Calculated properties

gas-phase ion-pair formation e⁻ + AlCl(NMe2)2 → AlCl(NMe2)⁻ + NMe2⁺ (rearranged) + e⁻ by r2SCAN-D4//ωB97X-D3(BJ) (remark: not checked against measurements) => thermochemical reaction threshold ΔE(0 K) 8.00 eV
gas-phase ion-pair formation e⁻ + Se(NH2)(OtBu) → Se(OtBu)⁺ + NH2⁻ + e⁻ by CCSD(T)//ωB97X-D3(BJ) (remark: not checked against measurements) => thermochemical reaction threshold ΔE(0 K) 10.09 eV